Simulation summary

Cu (Fm-3m), ordered alloy with La on 1 of 16 Cu sites, neutral Cu15La cell of symmetry Im-3m, in tension along [110], other stresses relaxed by RPBE (remark: not checked against measurements; so low a stress is rough, and there may be a later peak; earlier instabilities weren't tested) → relative change in ideal tensile strength (ITS) compared with the undoped material -68.3 %
aluminum nitride (P6₃mc), ordered Bi-for-N substitution (1 per 8 N sites), wurtzite, charge-neutral Al₈N₇Bi supercell, space group P3m1, uniaxial tension along [0001], other stress components relaxed by RPBE (remark: not checked against measurements; earlier instabilities weren't tested) → relative change in ideal tensile strength (ITS) compared with the undoped material -52.1 %
TiN (Fm-3m), ordered alloy with Ta on 1 of 8 Ti sites, neutral Ti7TaN8 cell of symmetry Fm-3m, in tension along [100], other stresses relaxed by r2SCAN (remark: not checked against measurements; earlier instabilities weren't tested; the pure host has one before its peak; too small to tell from the k-mesh's error) → relative change in ideal tensile strength (ITS) compared with the undoped material -0.5 %